Computed values

## CaMoO₃ [R3̄c]
r²SCAN results
net moment: 0.00 μB/atom

## Lu₂MgGeO₆ [P2₁/c]
GGA-PBE results
net moment: 0.00 μB/atom

## Sc2ThS4 [P2/m]
r²SCAN results
net moment: 0.00 μB/atom

## MnTiI₄ [P3̄m1]
r2SCAN+U+rVV10 results
net moment: 0.00 μB/atom

## boron trifluoride [P2₁2₁2₁]
r2SCAN+D4 results
net moment: 0.00 μB/atom

## CaPd5 [P6/mmm]
r²SCAN results
net moment: 0.00 μB/atom

## As₂TeSe₂ [Cm]
HSE06+D3 results
net moment: 0.00 μB/atom

## MnTaO4 [P-1]
r2SCAN+U+rVV10 results
net moment: 0.00 μB/atom

## ferric vanadate [I4₁md]
r²SCAN results
net moment: 0.00 μB/atom

## PdPt₂Ag [R3̄m]
r²SCAN results
net moment: 0.16 μB/atom

## Cu₂Mn₂GeS₅ [C2]
r²SCAN results
net moment: 0.00 μB/atom

## ordered Mg₀.₅Zn₀.₅RuGaGe [Pmn2₁]
r²SCAN results
net moment: 0.00 μB/atom

## K2SbBr6 [P21/c]
r²SCAN results
net moment: 0.00 μB/atom

## Pd₂Cu [I4/mmm]
r²SCAN results
net moment: 0.00 μB/atom

## Ni3Co3S8 [R-3m]
r²SCAN results
net moment: 0.17 μB/atom

## Y₂PBr₂ [P3̄m1]
r2SCAN+rVV10 results
net moment: 0.00 μB/atom

## MnFeNiAs [Cmcm]
r²SCAN results
remark: the magnetic order is undecided
net moment: 0.85 μB/atom

## Ra₂FeRuO₆ [P6₃mc]
r2SCAN+U results
net moment: 0.20 μB/atom

## ordered Na₀.₅Li₀.₅CaF₃ [R3]
r²SCAN results
net moment: 0.00 μB/atom

## IrZnGe [Pnma]
r²SCAN results
net moment: 0.00 μB/atom

## Ra₂SeBr₂ [Pnma]
r2SCAN+rVV10 results
net moment: 0.00 μB/atom

## palladium disulfide [P3̄m1]
vdW-DF-cx results
net moment: 0.00 μB/atom

## langasite-type Ba₃Zn₃(TeO₆)(PO₄)₂
HSE results
net moment: 0.00 μB/atom

## ThCo [Cmcm]
r²SCAN results
net moment: 0.00 μB/atom